Computed values

La2CuZn3 [Fmmm] was studied in r²SCAN, where its reflectance (λ = 450 nm) equals 54 %, its reflectance (λ = 550 nm) equals 64 %, its reflectance (λ = 633 nm) equals 66 % and its reflectance (λ = 650 nm) equals 67 %. Cu2MnTe3 [P2_1/m, No. 11] was studied in r2SCAN+rVV10, where its m(Mn) equals 3.88 Bohr magnetons. Within r²SCAN, MnCoCuGa [F-43m, No. 216] is found to have an interband part of Im ε(ω) at a photon energy of 3 eV of 8.1 and an interband part of Im ε(ω) at a photon energy of 5 eV of 8.6. Within r²SCAN, D03 TaW3 is found to have a Ta 5d orbital occupancy per atom of 4.0, a band center ε_5d − EF of occupied Ta states of -2.50 eV, a W 5d orbital occupancy per atom of 4.9 and a band center ε_5d − EF of occupied W states of -2.61 eV.